1. ZrLaOx glass (Zr:La = 70:30): r²SCAN+rVV10 (remark: a learned potential made the glass) mean Born charge of La 4.29 e, mean Born charge of O -2.62 e, mean Born charge of Zr 5.08 e